DFT results

Compound; System; Method; Remark; Length of the breaking Cu-Cl bond in the transition state [Å]; Forming Cl-H bond distance at the TS [Å]; Transition-state imaginary-mode wavenumber with immobile slab atoms, sign dropped [cm^-1]; Transition-state net Bader charge of the adsorbate [e]; E_ZPE(TS) − E_ZPE(IS) [eV]
reaction CuCl* + H* → Cu* + HCl* on Al-terminated θ-CuAl2(001) precovered with 19.2 H per nm²; lateral cell area: 1.46 nm²; rev-vdW-DF2; "the surface itself rearranges; the layer rearranges into a higher form than its reference, and a lower one may exist"; 3.40; 1.51; 727; -0.75; -0.09